DFT results

Calculations on the reaction La(OH)* + F* + H2O(g) → La(OH)2* + HF(g) at a top La atom (originally bonded to 9 F) on (0001) facet of LaF3 (1.33 nm² surface cell) with rev-vdW-DF2//r2SCAN+rVV10 (remark: not checked against measurements) yield a reaction energy of the ligand uptake step of 0.58 eV. With RPBE//r2SCAN+rVV10, we obtain for the reaction Al(NH3)* + NH3(g) → Al(NH3)2* at a top Al atom (originally bonded to 6 F) on α-AlF3(01-12), six-coordinated site (1.92 nm² surface cell) (remark: not checked against measurements; a state may be metastable) a reaction energy of the ligand uptake step of -0.09 eV. Calculations on the reaction Ga(NH3)* + NH3(g) → Ga(NH3)2* at the added Ga atom (originally bonded to 6 F) on GaF3(01-12) carrying one additional GaF3 formula unit (2.01 nm² surface cell) with HSE06-D3(BJ)//r2SCAN+rVV10 (remark: not checked against measurements; a state may be metastable) yield a reaction energy of the ligand uptake step of -1.57 eV. Calculations on the reaction Hf(CF3COO)* + F* + CF3COOH(g) → Hf(CF3COO)2* + HF(g) at a top Hf atom (originally bonded to 6 F; already out on the surface, 6.3 Å from its lattice site) on F-covered monoclinic HfO2(-111), 18.3 F atoms/nm² (after surface restructuring, in a cell of 1.31 nm²) with HSE06-D3(BJ)//r2SCAN+rVV10 (remark: not checked against measurements; the surface has many rebuilt forms, and lower ones may exist; the surface is metastable, as it has a lower form) yield a reaction energy of the ligand uptake step of -0.50 eV. Calculations on the reaction SnH3* + F* + H2(g) → SnH4* + HF(g) at a top Sn atom (originally bonded to 6 F) on (001) facet of SnF4 (1.65 nm² surface cell) with HSE06-D3(BJ)//r2SCAN+rVV10 (remark: not checked against measurements; a state may be metastable) yield a reaction energy of the ligand uptake step of 1.04 eV. With HSE06-D3(BJ)//r2SCAN+rVV10, we obtain for the reaction Hf(CH3)3* + F* + CH4(g) → Hf(CH3)4* + HF(g) at a top Hf atom (originally bonded to 6 F) on (-111) facet of HfF4 (1.78 nm² surface cell) (remark: not checked against measurements) a reaction energy of the ligand uptake step of 3.07 eV. With ωB97M-V//r2SCAN+rVV10, we obtain for the reaction La* + en(g) → La(en)* (en = ethylenediamine) at a top La atom (originally bonded to 8 Cl) on (10-10) facet of LaCl3 (1.96 nm² surface cell) (remark: not checked against measurements) a reaction energy of the ligand uptake step of -1.94 eV. With RPBE//r2SCAN+rVV10, we obtain for the reaction Y* + F* + HNMe2(g) → Y(NMe2)* + HF(g) at a top Y atom (originally bonded to 3 O and 3 F) on F-terminated bixbyite Y2O3(111) (3.1 F nm⁻²) (1.94 nm² surface cell) (remark: not checked against measurements) a reaction energy of the ligand uptake step of 2.60 eV. Calculations on the reaction Cu* + Cl* + Hacnac(g) → Cu(acnac)* + HCl(g) (acnac = 4-iminopent-2-en-2-olate) at a top Cu atom (originally bonded to 4 Cl) on (001) facet of CuCl2 (1.67 nm² surface cell) with rev-vdW-DF2//r2SCAN+rVV10 (remark: not checked against measurements; a lower magnetic state may exist; its electronic state is in doubt) yield a reaction energy of the ligand uptake step of 0.41 eV. With RPBE//r2SCAN+rVV10, we obtain for the reaction Hf* + F* + Sn(acac)2(g) → Hf(acac)* + SnF(acac)(g) at a top Hf atom (originally bonded to 6 F) on (-111) facet of HfF4 (1.78 nm² surface cell) (remark: not checked against measurements) a reaction energy of the ligand uptake step of -0.44 eV. With rev-vdW-DF2//r2SCAN+rVV10, we obtain for the reaction Cd(NMe2)* + F* + HNMe2(g) → Cd(NMe2)2* + HF(g) at a top Cd atom (originally bonded to 7 F) on (111) facet of CdF2 (1.50 nm² surface cell) (remark: not checked against measurements; a state may be metastable) a reaction energy of the ligand uptake step of 1.01 eV. Calculations on the reaction Sn* + DME(g) → Sn(DME)* (DME = 1,2-dimethoxyethane) at a top Sn atom (originally bonded to 5 O and 1 F) on fluorinated rutile SnO2(110), with 9.3 F per nm² (1.29 nm² cell) with RPBE//r2SCAN+rVV10 (remark: not checked against measurements; a state may be metastable; sensitive to the slab's thickness) yield a reaction energy of the ligand uptake step of 2.19 eV. With rev-vdW-DF2//r2SCAN+rVV10, we obtain for the reaction Zr(PMe3)* + PMe3(g) → Zr(PMe3)2* at a top Zr atom (originally bonded to 6 F) on amorphous ZrF4 (1.39 nm² cell) (remark: not checked against measurements; a state may be metastable; one site of one small amorphous model) a reaction energy of the ligand uptake step of -0.69 eV. Calculations on the reaction Ti(OiPr)* + iPrOH(g) → Ti(OiPr)2* + H* (on O) at a top Ti atom (originally bonded to 5 O) on bare r-TiO2(110) (r = rutile) (1.15 nm² surface cell) with r2SCAN+rVV10 (remark: not checked against measurements; a state may be metastable; sensitive to the slab's thickness) yield a reaction energy of the ligand uptake step of -0.10 eV. With RPBE//r2SCAN+rVV10, we obtain for the reaction Ba(OCH3)* + F* + Si(CH3)3(OCH3)(g) → Ba(OCH3)2* + SiF(CH3)3(g) at a top Ba atom (originally bonded to 7 F) on (111) facet of BaF2 (1.48 nm² surface cell) (remark: not checked against measurements) a reaction energy of the ligand uptake step of 0.47 eV. Calculations on the reaction Ca* + CO(g) → Ca(CO)* at a top Ca atom (originally bonded to 7 F) on (111) facet of CaF2 (1.52 nm² surface cell) with r2SCAN+rVV10 (remark: not checked against measurements) yield a reaction energy of the ligand uptake step of -0.25 eV. Calculations on the reaction Mn* + Cl* + CF3COOH(g) → Mn(CF3COO)* + HCl(g) at a top Mn atom (originally bonded to 5 Cl) on MnCl2(10-14) (1.58 nm² cell) with RPBE//r2SCAN+rVV10 (remark: not checked against measurements) yield a reaction energy of the ligand uptake step of 0.73 eV. Calculations on the reaction Y(hfac)* + F* + Hhfac(g) → Y(hfac)2* + HF(g) at the added Y atom (originally bonded to 6 F) on YF3(010) with one added YF3 unit (1.66 nm² cell) with HSE06-D3(BJ)//r2SCAN+rVV10 (remark: not checked against measurements) yield a reaction energy of the ligand uptake step of -0.06 eV. Calculations on the reaction Al* + F* + HI(g) → AlI* + HF(g) at a top Al atom (originally bonded to 3 F and 3 O) on F-terminated α-Al2O3(0001) (10.2 F/nm²) (after surface restructuring, in a cell of 1.37 nm²) with rev-vdW-DF2//r2SCAN+rVV10 (remark: not checked against measurements; the surface has many rebuilt forms, and lower ones may exist) yield a reaction energy of the ligand uptake step of 0.01 eV. With r2SCAN+rVV10, we obtain for the reaction Pd(CF3COO)* + Cl* + CF3COOH(g) → Pd(CF3COO)2* + HCl(g) at a top Pd atom (originally bonded to 4 Cl) on α-PdCl2 (110) (1.55 nm² surface cell) (remark: not checked against measurements) a reaction energy of the ligand uptake step of 0.56 eV. With ωB97M-V//r2SCAN+rVV10, we obtain for the reaction Cu* + Br* + Hhfac(g) → Cu(hfac)* + HBr(g) at a top Cu atom (originally bonded to 3 Br) on (110) facet of CuBr (1.78 nm² surface cell) (remark: not checked against measurements; a state may be metastable; the whole slab distorted, so it may not be the real surface) a reaction energy of the ligand uptake step of 1.09 eV. Calculations on the reaction NiCl2* + pyridine(g) → NiCl2(py)* (py = pyridine) at a top Ni atom (originally bonded to 5 O) on clean (100) surface of NiO (1.38 nm² surface cell) with RPBE//r2SCAN+rVV10 (remark: not checked against measurements) yield a reaction energy of the ligand uptake step of -0.12 eV. With ωB97M-V//r2SCAN+rVV10, we obtain for the reaction Zn(tfac)* + Cl* + Htfac(g) → Zn(tfac)2* + HCl(g) (tfac = trifluoroacetylacetonate) at a top Zn atom (originally bonded to 4 Cl) on exposed (100) plane of delta-phase ZnCl2 (1.82 nm² surface cell) (remark: not checked against measurements; a state may be metastable) a reaction energy of the ligand uptake step of 0.38 eV. With HSE06-D3(BJ)//r2SCAN+rVV10, we obtain for the reaction In(NH2)2* + F* + NH3(g) → In(NH2)3* + HF(g) at a top In atom (originally bonded to 3 O and 3 F) on F-terminated bixbyite In2O3(111) (3.4 F nm⁻²) (1.78 nm² surface cell) (remark: not checked against measurements) a reaction energy of the ligand uptake step of 0.74 eV. With RPBE//r2SCAN+rVV10, we obtain for the reaction Fe* + F* + SiCl4(g) → FeCl* + SiFCl3(g) at a top Fe atom (originally bonded to 5 F) on 5-fold site on the FeF3(01-12) surface (1.33 nm² surface cell) (remark: not checked against measurements; a state may be metastable) a reaction energy of the ligand uptake step of -0.23 eV. Calculations on the reaction Cu* + en(g) → Cu(en)* (en = ethylenediamine) at a top Cu atom (originally bonded to 3 Cl) on (110) facet of CuCl (1.60 nm² surface cell) with rev-vdW-DF2//r2SCAN+rVV10 (remark: not checked against measurements; the whole slab distorted, so it may not be the real surface) yield a reaction energy of the ligand uptake step of -1.67 eV. Calculations on the reaction Ga(acac)* + Hacac(g) → Ga(acac)2* + H* (on O) at a top Ga atom (originally bonded to 3 O) on clean β-Ga2O3(010) surface (1.37 nm² surface cell) with RPBE//r2SCAN+rVV10 (remark: not checked against measurements; a state may be metastable; crowded by its periodic images; the surface is metastable, as it has a lower form) yield a reaction energy of the ligand uptake step of -1.06 eV. With rev-vdW-DF2//r2SCAN+rVV10, we obtain for the reaction Fe* + en(g) → Fe(en)* (en = ethylenediamine) at a top Fe atom (originally bonded to 5 Cl) on (10-14) facet of FeCl2 (1.50 nm² surface cell) (remark: not checked against measurements; its electronic state is in doubt) a reaction energy of the ligand uptake step of -1.66 eV. With HSE06-D3(BJ)//r2SCAN+rVV10, we obtain for the reaction NiI* + Cl* + HI(g) → NiI2* + HCl(g) at the added Ni atom (originally bonded to 4 Cl) on NiCl2(10-14) carrying one additional NiCl2 formula unit (1.44 nm² surface cell) (remark: not checked against measurements; a lower magnetic state may exist) a reaction energy of the ligand uptake step of -0.18 eV. With RPBE//r2SCAN+rVV10, we obtain for the reaction Ga(NMe2)2* + F* + HNMe2(g) → Ga(NMe2)3* + HF(g) at a top Ga atom (originally bonded to 3 N and 3 F) on GaN(0001), with three F for every four top Ga atoms (1.40 nm² cell) (remark: not checked against measurements; a state may be metastable; includes a rearrangement of the surface; the polar slab has an unscreened field) a reaction energy of the ligand uptake step of 2.46 eV. With HSE06-D3(BJ)//r2SCAN+rVV10, we obtain for the reaction In* + N2H4(g) → In(N2H4)* at a top In atom (originally bonded to 6 F) on InF3(01-12) (1.17 nm² cell) (remark: not checked against measurements) a reaction energy of the ligand uptake step of -1.45 eV. With RPBE//r2SCAN+rVV10, we obtain for the reaction Si(CH3COO)2* + CH3COOH(g) → Si(CH3COO)3* + H* (on O) at a top Si atom (originally bonded to 4 O) on amorphous SiO2 with 1.4 free OH per nm² (1.45 nm² cell) (remark: not checked against measurements; a state may be metastable; another Si also takes a fifth neighbour, which the equation doesn't show; one patch of a glass that a learned potential made; the site is in a strained three-membered ring; the surface is metastable, as it has a lower form) a reaction energy of the ligand uptake step of -0.17 eV.